DFT results

| compound | space group | system | functional | CBM effective mass [m_e] |
|---|---|---|---|---|
| Zn5CdSeTe5 | P3m1 | biaxially strained by +0.8% in the (11-20) plane | GGA-PBEsol | 0.08 |
| ordered Cd0.25Zn0.75S | P3m1 | applied [0001]–[11-20] shear of +4.5% | GGA-PBE | 0.16 |